First-principles data

With r²SCAN+rVV10, we obtain for TlGeCl3 [P21/m] a heat of formation of -1.10 eV per atom.